Computed values

B2NP (space group R3m) | DFT-LDA (remark: without LO-TO splitting) | maximum zone-center phonon frequency (no LO-TO splitting): 1011 1/cm
Ga2TeSe (space group P-3m1), +2.4% biaxial strain in the (0001) plane | PBE+D3(BJ) (remark: without LO-TO splitting) | maximum zone-center phonon frequency (no LO-TO splitting): 284 1/cm
trigonal BeCdSSe (space group P3m1) | PBE+D3(BJ) (remark: without LO-TO splitting) | maximum zone-center phonon frequency (no LO-TO splitting): 524 1/cm
trigonal Ga$_2$CS (space group P3m1), (0001)-plane biaxial strain: +1% | DFT-LDA (remark: without LO-TO splitting) | maximum zone-center phonon frequency (no LO-TO splitting): 640 1/cm